Calculated properties

Within r²SCAN, intrinsic part, bands filled at 300 K, the calcium tin antimonide CaSn2Sb2 (space group Cmcm) is found to have a σ_SH (r2SCAN) of 97 ħ/e S/cm.